PBE0-D3(BJ)//ωB97X-D3(BJ) run on the gas-phase dissociative electron attachment e⁻ + Ni(MeCp)F → NiF + MeCp⁻ (remark: not checked against measurements) finished: thermochemical threshold energy at 0 K = 2.09 eV
ωB97M-V//ωB97X-D3(BJ) run on dissociative electron capture by gaseous ZrCl₂ to give ZrCl + Cl⁻ (remark: not checked against measurements; a ground state's spin is unsure) finished: thermochemical threshold energy at 0 K = 1.77 eV
CCSD(T)//ωB97X-D3(BJ) run on gas-phase ion-pair dissociation e⁻ + MoO₂Cl₂ → MoOCl₂⁺ + O⁻ + e⁻ (remark: not checked against measurements; some of this molecule's thresholds have a large triples correction) finished: thermochemical threshold energy at 0 K = 13.97 eV
r2SCAN-D4//ωB97X-D3(BJ) run on gas-phase dissociative electron attachment e⁻ + Mo(NtBu)2F2 → Mo(NtBu)2F + F⁻ (remark: not checked against measurements) finished: thermochemical threshold energy at 0 K = 2.31 eV
CCSD(T)//ωB97X-D3(BJ) run on the gas-phase dissociative ionization e⁻ + ClNO2 → NO2 + Cl⁺ + 2 e⁻ (remark: not checked against measurements) finished: thermochemical threshold energy at 0 K = 14.30 eV
B2GP-PLYP-D3(BJ)//ωB97X-D3(BJ) run on gas-phase ion-pair dissociation e⁻ + TaH₂ → TaH⁺ + H⁻ + e⁻ (remark: not checked against measurements; a ground state's spin is unsure) finished: thermochemical threshold energy at 0 K = 9.41 eV
B2GP-PLYP-D3(BJ)//ωB97X-D3(BJ) run on gas-phase ion-pair formation e⁻ + InMe2(NMe3) → InMe(NMe3)⁺ + CH3⁻ + e⁻ (remark: not checked against measurements) finished: thermochemical threshold energy at 0 K = 7.59 eV
PBE0-D3(BJ)//ωB97X-D3(BJ) run on the gas-phase dissociative electron attachment e⁻ + Si(CF3)F2 → SiF2⁻ + CF3 (remark: not checked against measurements) finished: thermochemical threshold energy at 0 K = 1.02 eV
B2GP-PLYP-D3(BJ)//ωB97X-D3(BJ) run on gas-phase ion-pair formation e⁻ + GaMe3(CO) → GaMe2(CO)⁺ + CH3⁻ + e⁻ (remark: not checked against measurements) finished: thermochemical threshold energy at 0 K = 8.84 eV
B2GP-PLYP-D3(BJ)//ωB97X-D3(BJ) run on the gas-phase dissociative electron attachment e⁻ + SnFBr3 → SnBr3 + F⁻ (remark: not checked against measurements) finished: thermochemical threshold energy at 0 K = 1.11 eV
ωB97M-V//ωB97X-D3(BJ) run on gas-phase dissociative electron attachment e⁻ + ZnEt(iBu) → Zn(iBu)⁻ + C2H5 (remark: not checked against measurements) finished: thermochemical threshold energy at 0 K = 2.06 eV
ωB97M-V//ωB97X-D3(BJ) run on gas-phase dissociative ionization e⁻ + Me2SO2 → CH3SO2CH2 + H⁺ + 2 e⁻, parent molecule: dimethyl sulfone (remark: not checked against measurements) finished: thermochemical threshold energy at 0 K = 17.90 eV